DFT results

Cu₅AuAs₂ [I4/mmm] by HSE06 (remark: doubtful: it includes the strain energy of another functional's geometry) -> mixing enthalpy with respect to Pm3̄m Cu₃As and Pm3̄m Au₃As -6.989 meV atom⁻¹